Formula & Symmetry & Functional & Result \\
\hline
thallium copper uranium sulfide Tl2Cu2US4 & No. 12 & r2SCAN meta-GGA & volume 22.8 Å³/atom \\
intermetallic TiV5Mo6 & No. 71 & r2SCAN meta-GGA & nearest neighbours (V–Mo) 2.63 Å; nearest neighbours (Ti–Mo) 2.68 Å \\